DFT results

When W3SeF16 (P1) is calculated with r2SCAN+rVV10, the total magnetic moment per atom is 0.00 μB per atom.